rigid-ion Morse (force field) gives MgZn3O4 in P3m1 (uniaxial [0001] strain of +2.25%) a strain energy of 1.744 meV/atom and a σ (uniaxial, tension positive) of 2.256 GPa.

HISS+SOC predicts that La2AuGe in Fm-3m (in the La2ZnGe lattice) has a calculated band gap Eg of 0.00 eV.